Computed values

crystal; system; method; remark; result
amorphous In-Zn-O with In:Zn = 1:5; "In atom (neighbours O at 2.07, 2.17, 2.23, 2.41 and 2.45 Å; H at 1.78 Å; nearest metal Zn at 2.98 Å; 1.78 Å from the defect) at interstitial H (charge -1; as H on metal; nearest metals In at 1.8 Å, Zn at 2.7 Å, In at 2.8 Å, Zn at 2.9 Å and Zn at 2.9 Å)"; HSE06 ΔSCF on r2SCAN geometries; "not checked against measurements; a learned potential made the glass; usually not the lowest form at this charge; includes a lasting rearrangement of the glass; without the cell's charged background, about 0.2 eV higher per unit of positive charge"; E_B(In 3d) − ⟨E_B(In 3d, defect-free film)⟩ -0.17 eV
amorphous In-Ga-Zn oxide (In:Ga:Zn = 3:1:2); "In atom (with a share of the trapped electrons; neighbours O at 2.17, 2.26, 2.30 and 2.36 Å; nearest metal Zn at 2.75 Å; 2.96 Å from the defect) at interstitial H (charge -1; as a hydroxyl; nearest metals In at 2.5 Å, In at 2.6 Å, Zn at 2.6 Å, Zn at 2.7 Å and Zn at 2.7 Å)"; HSE06 ΔSCF on r2SCAN geometries; "not checked against measurements; a learned potential made the glass; metals trap two of the electrons, and in HSE06 such forms are almost never as stable as charge +1; includes a lasting rearrangement of the glass; without the cell's charged background, about 0.2 eV higher per unit of positive charge"; E_B(In 3d) − ⟨E_B(In 3d, defect-free film)⟩ -0.37 eV
amorphous In-Zn-O with In:Zn = 1:3; "In atom (with a share of the trapped electrons; neighbours O at 2.14, 2.20, 2.21 and 2.38 Å; nearest metal Zn at 2.81 Å; 1.89 Å from the defect) at an O vacancy with one H 2.2 Å away (charge -1; as H on metal; the missing O was bonded to 1 In and 3 Zn; the metals nearest to the vacant site are Zn at 1.6 Å, In at 1.9 Å, Zn at 2.1 Å, Zn at 2.2 Å and Zn at 3.2 Å)"; LAK ΔSCF on r2SCAN geometries; "not checked against measurements; a learned potential made the glass; the structure isn't a minimum in HSE06; it may ionize in a larger cell; metals trap two of the electrons, and in HSE06 such forms are almost never as stable as charge +1; without the cell's charged background, about 0.2 eV higher per unit of positive charge"; E_B(In 3d) − ⟨E_B(In 3d, defect-free film)⟩ -0.52 eV
amorphous InGaZnO4 (cooled at 3 K/ps); "In atom (with a share of the trapped electrons; neighbours O at 2.24, 2.29 and 2.39 Å; nearest metal Zn at 3.03 Å; 4.14 Å from the defect) at interstitial H (charge -1; as a hydroxyl; nearest metals Ga at 2.4 Å, Ga at 2.4 Å, Zn at 2.6 Å, Ga at 3.2 Å and Ga at 3.3 Å)"; HSE06 ΔSCF on r2SCAN geometries; "not checked against measurements; a learned potential made the glass; it may ionize in a larger cell; metals trap two of the electrons, and in HSE06 such forms are almost never as stable as charge +1; without the cell's charged background, about 0.2 eV higher per unit of positive charge"; E_B(In 3d) − ⟨E_B(In 3d, defect-free film)⟩ -0.98 eV
amorphous In-Ga-O with In:Ga = 3:1; "In atom (neighbours O at 2.06, 2.10, 2.18 and 2.29 Å; H at 1.74 Å; nearest metal In at 3.20 Å; 1.74 Å from the defect) at an O vacancy holding one H (charge -1; as H on metal; the missing O was bonded to 4 In; nearest metals In at 1.7 Å, In at 2.3 Å, In at 2.4 Å, In at 2.7 Å and In at 3.2 Å)"; HSE06 ΔSCF on r2SCAN geometries; "not checked against measurements; a learned potential made the glass; it may ionize in a larger cell; metals trap two of the electrons, and in HSE06 such forms are almost never as stable as charge +1; without the cell's charged background, about 0.2 eV higher per unit of positive charge"; E_B(In 3d) − ⟨E_B(In 3d, defect-free film)⟩ -0.59 eV
amorphous In-Ga-Zn oxide (In:Ga:Zn = 1:4:1); "metal with a share of the trapped electrons at interstitial H (charge -1; with two electrons trapped on metals)"; r2SCAN ΔSCF; "not checked against measurements; a learned potential made the glass; without the cell's charged background, about 0.2 eV higher per unit of positive charge; some sites may ionize in a larger cell; some sites aren't minima in HSE06; most sites include a lasting rearrangement of the glass; most sites are probably less stable than at charge +1"; "In 3d XPS binding-energy shift from the element's average in the defect-free film (mean over 33 In-occupied sites) -0.51 eV; In 3d XPS binding-energy shift from the element's average in the defect-free film (lowest of 33 sites occupied by In) -0.88 eV; ΔBE(In 3d) relative to the In mean in the defect-free film (max of 33 In sites) -0.06 eV; mean In 3d core-level binding-energy shift over the 9 sites bonded to 3 O (relative to the In mean in the defect-free film) -0.45 eV; mean In 3d core-level binding-energy shift over the 16 sites bonded to 4 O (relative to the In mean in the defect-free film) -0.53 eV; mean In 3d core-level binding-energy shift over the 8 sites bonded to 5 O (relative to the In mean in the defect-free film) -0.52 eV"
a-In2O3; "In atom (neighbours O at 2.08, 2.09, 2.17, 2.20, 2.25 and 2.42 Å; nearest metal In at 3.07 Å; 2.6 Å from the defect) at interstitial H (charge +1; as a hydroxyl; nearest metals In at 2.5 Å, In at 2.6 Å, In at 2.7 Å, In at 2.8 Å and In at 2.9 Å)"; HSE06 ΔSCF on r2SCAN geometries; "not checked against measurements; a learned potential made the glass; without the cell's charged background, about 0.2 eV higher per unit of positive charge"; E_B(In 3d) − ⟨E_B(In 3d, defect-free film)⟩ 0.29 eV
amorphous HfO2 on an amorphous In3GaZn2O8 substrate; "In atom (bonded to 5 O at 2.05 to 2.34 Å and 1 F at 2.32 Å; bonded to the added F; 3.3 Å into the amorphous In3GaZn2O8 from the interface) at an O vacancy with added F (charge +1; 2.8 Å into the amorphous In3GaZn2O8 from the interface) in a stack"; HSE06 ΔSCF; "atoms' shifts narrowly missed their lab check; one small model of the interface"; indium 3d binding energy minus its average over the interior of the amorphous In3GaZn2O8 lacking the defect 0.47 eV
amorphous indium gallium zinc oxide with an atomic ratio of In:Ga:Zn = 2:1:1; "In atom (neighbours O at 2.07, 2.09, 2.15, 2.17 and 2.24 Å; nearest metal Ga at 3.14 Å; 3.64 Å from the defect) at an O vacancy (charge +2; the missing O was bonded to 2 Ga and 1 Zn; nearest metals Ga at 1.8 Å, Zn at 1.9 Å, Ga at 2.7 Å, Ga at 2.7 Å and Ga at 3.4 Å)"; HSE06 ΔSCF on r2SCAN geometries; "not checked against measurements; a learned potential made the glass; without the cell's charged background, about 0.2 eV higher per unit of positive charge"; E_B(In 3d) − ⟨E_B(In 3d, defect-free film)⟩ 0.16 eV
amorphous indium gallium zinc oxide with an atomic ratio of In:Ga:Zn = 2:1:2; "In atom (neighbours O at 2.04, 2.09, 2.09 and 2.10 Å; nearest metal Zn at 3.18 Å), defect-free, quenched sample 5"; r2SCAN ΔSCF; "not checked against measurements; a learned potential made the glass"; E_B(In 3d) − ⟨E_B(In 3d, defect-free film)⟩ 0.46 eV
amorphous indium gallium zinc oxide with an atomic ratio of In:Ga:Zn = 3:1:1; "In atom (with a share of the trapped electrons; neighbours O at 2.11, 2.27 and 2.28 Å; nearest metal In at 2.94 Å; 2.64 Å from the defect) at an O vacancy holding one H (charge -1; as H on metal; the missing O was bonded to 2 In and 2 Zn; nearest metals Zn at 1.7 Å, In at 2.2 Å, Zn at 2.3 Å, In at 2.6 Å and Zn at 3.7 Å)"; HSE06 ΔSCF on r2SCAN geometries; "not checked against measurements; a learned potential made the glass; it may ionize in a larger cell; metals trap two of the electrons, and in HSE06 such forms are almost never as stable as charge +1; without the cell's charged background, about 0.2 eV higher per unit of positive charge"; E_B(In 3d) − ⟨E_B(In 3d, defect-free film)⟩ -0.64 eV
amorphous In-Zn-O with In:Zn = 2:1; metal with a share of the trapped electrons at an O vacancy (charge 0); HSE06 ΔSCF on r2SCAN geometries; "not checked against measurements; a learned potential made the glass; some sites may ionize in a larger cell; some sites aren't minima in HSE06; some sites include a lasting rearrangement of the glass"; "In 3d XPS binding-energy shift from the element's average in the defect-free film (mean over 34 In-occupied sites) -0.35 eV; In 3d XPS binding-energy shift from the element's average in the defect-free film (lowest of 34 sites occupied by In) -1.11 eV; ΔBE(In 3d) relative to the In mean in the defect-free film (max of 34 In sites) 0.27 eV; intersite spread in the chemical shift of the In 3d photoelectron binding energy (1σ, restricted to the 34 sites where that atom is In) 0.32 eV; mean In 3d core-level binding-energy shift over the 9 sites bonded to 3 O (relative to the In mean in the defect-free film) -0.23 eV; mean In 3d core-level binding-energy shift over the 22 sites bonded to 4 O (relative to the In mean in the defect-free film) -0.39 eV"